With r2SCAN, we obtain for a B-on-Si substitution (B_Si) in hafnon (HfO₄Si) (charge -1, D2d symmetry) an average distance between the defect B atom and 4 neighboring O atoms of 1.510 Å and a total spin moment m_spin of 0 μB.